Computed values

r2SCAN gives vacancy-ordered double perovskite Cs2I6Sn (-1% (001) biaxial strain) an energy difference ΔE with respect to the unstrained lattice of 0.496 meV/atom and a ⟨σ_∥⟩ (tension positive) of -0.158 GPa.

rigid-ion Morse (force field) gives GeMg2O6Sn (space group R3, no. 146) (ε_biax = +2% in the (11-20) plane, all other strains zero) an energy difference ΔE with respect to the unstrained lattice of 11.70 meV/atom and a ⟨σ_∥⟩ (tension positive) of 8.582 GPa.